Calculated properties

MnCu4 (I4/m); r2SCAN meta-GGA; ħω_p: 7.08 eV; RMS Fermi velocity: 8.59 ×10⁵ m/s; figure of merit ρ_0λ: 9.20 ×10⁻¹⁶ Ω m²; plasma frequency along the direction where it is lowest: 7.07 eV; plasma frequency along the direction where it is highest: 7.10 eV; electrical resistivity times electron mean free path (ρ·λ) for transport along the best axis: 9.08 ×10⁻¹⁶ Ω m²
Sr2CrN3 (P-1); r2SCAN meta-GGA; electron effective mass at 35° from the normal to the ab plane: 0.81 mₑ; electron effective mass at 17° from the a axis: 2.1 mₑ; m_e* at 31° from the (010) plane normal: 5.1 mₑ
Sr2InAs2 (Cmc21); r2SCAN+rVV10; absorption cross section per unit volume of a small sphere in water from 400 to 700 nm: 8.7 μm²/μm³; absorption cross section per unit volume of a small sphere in water from 700 to 1350 nm: 4.2 μm²/μm³
VFeBeGa (F-43m), Fe-57 Moessbauer spectrometry; r2SCAN meta-GGA; chemical isomer shift of Fe relative to metallic α-iron: -0.05 mm/s; Fe quadrupole splitting: -0.02 mm/s; iron electric field gradient (V_zz): -0.13 ×10²¹ V/m²; η of the EFG at Fe: 0.00
K4SnTe2Se2 (Pnma); r2SCAN+rVV10; average volume of potassium atoms by Bader partitioning: 23.5 Å3; average volume of tin atoms by Bader partitioning: 22.2 Å3; average volume of tellurium atoms by Bader partitioning: 60.4 Å3; average volume of selenium atoms by Bader partitioning: 44.7 Å3
La2Ru3RhGe4 (P-4m2); r2SCAN meta-GGA; lanthanum electric field gradient (V_zz): -15.1 ×10²¹ V/m²; η of the EFG at La: 0.03; absolute value of the nuclear quadrupole coupling constant of lanthanum: 75.4 MHz; frequency of the uppermost La NQR line: 16.2 MHz; rhodium electric field gradient (V_zz): 0.05 ×10²¹ V/m²; η of the EFG at Rh: 0.00
CaAuGa5 (P4/mmm); r2SCAN meta-GGA; maximum ρλ over the transport axes: 15.5 ×10⁻¹⁶ Ω m²
Na3LaY2Se6 (C2/m); HSE06 hybrid DFT; theoretical band gap: 2.77 eV
Sr2Ir2Zn3 (C2/m); r2SCAN meta-GGA; shortest Ir–Zn bond length: 2.54 Å; shortest Sr–Ir bond length: 3.05 Å
CsGdHgS3 (Cmcm); r2SCAN+rVV10; theoretical minimum direct band gap: 2.40 eV; theoretical SOC-corrected band gap: 2.38 eV
YFe (P63/mmc); r2SCAN+rVV10; magnetic moment: 0.00 μB/atom
Li2TiCl6 (R-3); r2SCAN+rVV10; conduction-band density-of-states effective mass: 13 mₑ; conduction-band effective DOS at 300 K: 1.2e+21 cm⁻³; CB1–CB2 separation: 0.01 eV; m_h: 1.6 mₑ; density of states effective mass of holes: 3.5 mₑ; VB effective density of states at 300 K: 1.6e+20 cm⁻³